First-principles data

Compound, System, Method, Remark, Energy of the defect at the boundary minus that of the same defect in bulk TiSi2 [eV]
diffusion of the Ti self-interstitial along the coincidence interface of C54 TiSi2(001) with Si-terminated 3C-SiC(111), "lattice-matched with 3:7 surface cells at a relative rotation of 10.7°, SiC lattice strained 1.6% and 1%, lattice parameters ordered a < b < c", RPBE, the same calculation in r2SCAN missed its lab check; an idealized interface, -1.97
diffusion of the interstitial N along the coherent interface of C54 TiSi2(001) with O-terminated α-quartz SiO2(0001), "matched at 1:1 surface cells, rotated by 0.1°, SiO2 strained by -2.9% and -3.4%, with a the shortest axis and c the longest", PBEsol, the same calculation in r2SCAN missed its lab check; an idealized interface, -2.12
interstitial O hopping along the (113) twin boundary in C54-type TiSi2, axes ordered a < b < c, PBEsol, not checked against measurements, -2.05
diffusion of the interstitial H along the coincidence interface of C54 TiSi2(001) with two sheets of graphene, "matched at 1:4 surface cells, rotated by 0.1°, graphene strained by -2.8% and -3.4%, with a the shortest axis and c the longest", RPBE+D4, the same calculation in r2SCAN missed its lab check; an idealized interface, -0.62